According to rev-vdW-DF2//r²SCAN+rVV10, the etch step (*O)3Si(OH) + HF(g) + NH3(g) → (*O)2SiF(OH) + *OH + NH3(g) (HF breaking the Si-O back bond, with NH3 as the proton's relay) on α-cristobalite SiO2(101) with 4.9 ≡Si-OH per nm² (one OH per surface Si bearing it) (periodic surface cell, 1.63 nm² in area) (remark: r2SCAN+rVV10 missed its lab check on barriers; a barrierless path may exist; a better way to the gas may need less; a higher saddle may lie on the way; other bonds change too; the saddle covers only a later part of the step) has an overall barrier (largest rise from any state to a later one, desorption included) of 1.91 eV. According to r²SCAN+rVV10, the ligand transfer F* + Si(CH3)3(NMe2) → NMe2* + SiF(CH3)3, which hands NMe2 to a top Al atom (originally bonded to 5 F) on α-AlF3(01-12) at its fivefold site (1.92 nm² cell) (remark: this method missed its lab check on barriers; the product has a lower form) has an overall barrier (largest rise from any state to a later one, desorption included) of 2.60 eV. At the rev-vdW-DF2 level, H diffusion into the Si/Ti-terminated TiSi(210) surface (axes b < c < a, 1.0 H atoms/nm², from its most stable site up to 2.15 Å deep to that 2.15 to 4.3 Å deep) (remark: not checked against measurements) shows an overall barrier (without zero-point energy) of 0.90 eV, a zero-point correction to the barrier of 0 eV and a rate prefactor (300 °C) of 1.1e+13 s⁻¹. At the rev-vdW-DF2 level, inward hopping of N atoms at the stepped (211) facet of Rh (most weakly bound N adatom at a coverage of 9.9 atoms/nm² (7 per cell), the rest remaining adsorbed, from its most stable surface site to its most stable subsurface site within 2.15 Å of the surface) (remark: not checked against measurements; metastable, as a structure with two adatoms bonded lies lower; a whole plane shifted sideways, so it may depend on the slab's size) shows an overall barrier (without zero-point energy) of 0.83 eV, a zero-point correction to the barrier of -0.03 eV and a rate prefactor (300 °C) of 8.5e+12 s⁻¹.